Calculated properties

[DFT-r2SCAN] SnGeO4 in P-421m: energy of formation = -1.80 eV/atom
[RPBE] Ag4ZnGa in Pnma, (111) surface: surface energy = 0.63 J/m2
[DFT-r2SCAN] Ba₅Zn₆ in No. 65: mean energy of a set of vacancies = 0.83 eV
[DFT-PBEsol] WCo (112̄2) in No. 194, spin-restricted: surface energy = 3.61 J/m2
[r2SCAN+rVV10] Mg₄TiN₄ in No. 63: density = 3.07 g/cm³, energy above competing phases = 134 meV/atom, cohesive energy = 4.61 eV/atom
[r2SCAN+rVV10] Li₂Pb₂S₃ in No. 166: shear modulus = 30 GPa, Young's modulus = 77 GPa
[the study of adsorption in HSE06 (starting from r2SCAN+rVV10's structures)] chalcopyrite zinc tin arsenide (110): adsorption energy of O by HSE06 = 1.34 eV, adsorption energy of S by HSE06 = 0.17 eV, adsorption energy of O less that of S by HSE06 = 1.18 eV
[DFT-r2SCAN] TiNb3O6 in R-3: shear modulus = 79 GPa, Young's modulus = 205 GPa
[r2SCAN+rVV10] SmNiSb2 in P4/nmm: share of the equilibrium shape on {001} = 4.6 %
[DFT-r2SCAN] FeNiPt2 in P4/mmm: density = 15.50 g/cm³, energy above competing phases = -25 meV/atom, cohesive energy = 5.46 eV/atom, states at Fermi level = 0.54 per eV per atom; vs observed: density = 15.39 g/cm³ (ferronickelplatinum, calculated from X-ray cell)
[DFT-r2SCAN] Zr₅N₃ in No. 15: volume = 15.2 Å³/atom
[r2SCAN+rVV10] Pd₄Sb₃Te₅ (21̄1̄3) in No. 146: surface energy = 0.70 J/m2
[DFT-r2SCAN] Ti₂AlO in No. 194: volume = 12.8 Å³/atom
[DFT-r2SCAN] AcTiO₃ in No. 221: bulk modulus = 184 GPa
[DFT-r2SCAN] Ag₁₆Al₁₅SbTe₈Se₂₄ (11̄0) in No. 1: surface energy = 0.37 J/m2
[r2SCAN, at 300 K with vibrations] Sc2PtSi3 in Fmmm: volume at 300 K with vibrations by r2SCAN = 17.54 Å³ per atom